DFT-LDA run on TiAuIn (space group P6_3/mmc) finished: N(E) within ~0.2 eV of EF = 0.926 states/eV per atom
DFT-LDA run on Zr2CrN (space group R-3m) finished: N(E) within ~0.2 eV of EF = 1.151 states/eV per atom, ⟨vF⟩ = 2.268 10⁵ m/s, spin polarisation of the electronic states near the Fermi level = -14.29 %, largest local magnetic moment (spin contribution) = 2.577 μB
BLYP run on WTiN (space group C2/m) finished: N(E) within ~0.2 eV of EF = 0.652 states/eV per atom
WC run on MnAu5 (space group Cmmm), on the lattice of MnPd5 finished: N(E) within ~0.2 eV of EF = 0.398 states/eV per atom, spin polarisation of the electronic states near the Fermi level = -24.99 %, largest local magnetic moment (spin contribution) = 3.853 μB